First-principles data

HISS predicts that a regular Ga-O bond near the interface of amorphous HfO2 on amorphous InGa3Zn2O8 (2.2 Å into the amorphous InGa3Zn2O8 from interface 1, total charge 0, reaction: Ga-O + NH3 → Ga-NH2 + H-O) (remark: one path at one site in one model; an end point may not be fully relaxed; the end is hardly a minimum; the products have a lower arrangement; not checked against measurements) has a final-state energy relative to the isolated neutral site and gas-phase NH3 of 1.52 eV.
r2SCAN+rVV10 predicts that regular In-O bond near the a-Al2O3/a-InGaZnO4 interface (2.0 Å into the amorphous InGaZnO4 from interface 1, total charge 0, reaction: In-O + NH3 → In-NH2 + H-O) (remark: one path at one site in one model; the bonds that change differ from those named; an end point may not be fully relaxed; the path dips below its end; not checked against measurements) has a final-state energy relative to the isolated neutral site and gas-phase NH3 of 0.04 eV.